DFT results

1. YGa2N3 (space group C2/c, no. 15), same cell size and shape as YSc2N3: mBJ (remark: doubtful) m_h* (harmonic average over directions) 0.890 m_0
2. Fe3RhN (space group Pm-3m, no. 221), -1.6% (111) biaxial strain: MACE-MPA-0 (machine-learned potential) energy relative to the unstrained structure 5.412 meV per atom, average in-plane stress (tensile positive) -4.872 GPa
3. Rb2Sn2O3 (space group R-3m, no. 166), +1% (0001) biaxial strain: HSE06@PBE theoretical lowest direct bandgap 1.928 eV
4. ordered In0.2Ga0.8P0.4As0.6 (space group R3m, no. 160), same cell size and shape as InGa4P2Sb3: PBEsol nearest-neighbor distance averaged over all atoms 2.526 angstrom, average nearest-neighbor distance at the 4-coordinate As site 2.589 angstrom
5. NdSe (neodymium monoselenide) (space group Fm-3m, no. 225), same cell size and shape as NdTe: HSE06 maximum site-projected spin moment 3.377 μ_B; vs measured: unstrained NdSe (cubic, Fm-3m): ordered moment 1.57 μB (for Nd, 4.2 K)
6. In6Se5S, 2D sheet, -2% uniaxial strain along the shortest lattice vector: PBEsol energy relative to the unstrained structure 2.267 meV per atom, 2D uniaxial stress σ (positive in tension) -1.082 N/m
7. Sr5In4Al (space group P4/mmm): SevenNet-l3i5 (machine-learned potential) c44 19.68 GPa
8. La4O4SSe (space group P2/m, no. 10): PBEsol (remark: doubtful) conduction-band effective mass 0.89 m_0